{"compound": "InNi2Mg", "space_group": "P4/mmm, no. 123", "system": "substitutional Li impurity at the Mg site, 1 in 8", "method": "optB88-vdW", "density of states within about 0.4 eV of the Fermi level [states/eV per atom]": 0.518}